Calculated properties

SbPO4 (space group Cmcm, no. 63) | r²SCAN | ε(0) 31.9
vanadium telluride VTe2 (space group P-3m1, no. 164) | rVV10+SOC | density of states within about 0.2 eV of the Fermi energy 0.876 states/eV per atom | largest local spin magnetic moment μ_spin 1.328 μB | largest magnitude of the atomic orbital moment μL 0.034 μB
zinc hafnium sulfide ZnHfS3 (space group R-3c, no. 167) | RS-DDH | calculated band gap Eg 1.85 eV
wurtzite ZnSe (space group P63mc), +1% uniaxial strain along [1-100] | PBEsol | E_strained − E_unstrained 0.364 meV atom⁻¹ | uniaxial stress σ (positive in tension) 0.782 GPa
MgMoTeO6 (space group P312, no. 149), on the lattice of MgMnTeO6 | HSEsol | calculated Eg (direct) 1.352 eV
ZrTa3Si2Ge2Te4 (space group Fmm2, no. 42) | LDA (VWN) (remark: doubtful: it includes the strain energy of another functional's geometry) | ΔE_mix vs. I4mm ZrTa3Si4Te4 and I4mm ZrTa3Ge4Te4 4.202 meV atom⁻¹
L21 NbRu2Al, +0.5% uniaxial strain along [111] | HSE06 | wavenumber of the lowest-lying optical phonon at the Brillouin zone centre (negative if imaginary) 207.1 1/cm
indium gallium aluminum phosphide InGa3AlP5 (space group Cm, no. 8) | r²SCAN | ΔEf -0.53 eV/atom
rhodium germanide Rh3Ge2 (space group P-3m1, no. 164) | RPA@r2SCAN (remark: doubtful: it includes the strain energy of another functional's geometry) | ΔEf -0.45 eV/atom
Hf-Co-Al compound Hf2Co3Al (space group R-3m, no. 166) | r²SCAN | crystallographic density Dx 11.19 g/cm³ | nearest-neighbor distance averaged over all atoms 2.529 Å | lattice parameter a 5.011 Å | lattice constant c 11.48 Å | Hf-site bond length averaged over the 16 nearest neighbours 2.908 Å
SrZnOTe (space group Cmc21, no. 36) | PBEsol | K0 52 GPa
Nb2MnVPt4 (space group Cmmm) | PBEsol | calculated band gap Eg 0.00 eV
SnSiO4 (space group C2221, no. 20) | PBEsol (remark: doubtful) | direction-averaged hole mass mh (harmonic mean) 3.902 m_0
CdBe3S3Se (space group Pmm2) | PBEsol+D3(BJ)-ATM | K0 86 GPa
Mg3CuAl3Si2 (space group P-62m) | r²SCAN | crystallographic density Dx 3.002 g/cm³ | nearest-neighbor distance averaged over all atoms 2.596 Å | lattice parameter a 6.618 Å | lattice constant c 3.990 Å | Cu-site bond length averaged over the 9 nearest neighbours 2.600 Å
Sc-Zr-Zn-Hg compound Sc8Zr2ZnHg (space group I4/mmm, no. 139), +2% uniaxial strain along [110] | PBEsol (remark: without LO-TO splitting) | highest Γ-point phonon frequency 222 1/cm
Au3Cu (space group I4/mmm), +2.4% biaxial strain in the (100) plane, other dimensions held | PBEsol (remark: without LO-TO splitting) | highest Γ-point phonon frequency 142 1/cm
InGeSbTe3 (space group P3m1, no. 156) | SevenNet-0 (machine-learned potential) | wavenumber of the lowest-lying optical phonon at the Brillouin zone centre (negative if imaginary) 31.56 1/cm
sodium silver telluride NaAgTe (space group P63/mmc, no. 194) | r²SCAN | average volume per atom 26.3 Å^3/atom
cesium cadmium tin telluride Cs2Cd2SnTe4 (space group C2/m, no. 12), -3% uniaxial strain along [100], other dimensions held | LDA | E_strained − E_unstrained 5.282 meV atom⁻¹ | uniaxial stress σ (positive in tension) -1.692 GPa
RbCsTe (space group P4/nmm) | PBEsol | average volume per atom 48.2 Å^3/atom
Ta-W-Pt compound TaWPt6 (space group P-6m2, no. 187) | LDA | average volume per atom 15.1 Å^3/atom
W-Nb compound W2Nb (space group Cmmm, no. 65), on the lattice of W2Mo | r²SCAN | density of states within about 0.2 eV of the Fermi energy 0.406 states/eV per atom | intraband plasma frequency ωp (isotropic average) 7.729 eV | ρ × λ (directional average) 8.099 10⁻¹⁶ Ω m²
magnesium vanadium oxide Mg3V2O8 (space group Cmce, no. 64), +1% biaxial strain in the (100) plane | HSE06 | calculated band gap Eg 4.94 eV; vs expt.: unstrained Mg3V2O8 (Cmce): optical gap = 3.85 eV (fundamental absorption boundary, optical absorption)